{"compound": "CoIr5Cu2Al6", "space_group": "Pm", "method": "DFT (PBEsol)", "formation energy [eV/atom]": -0.22}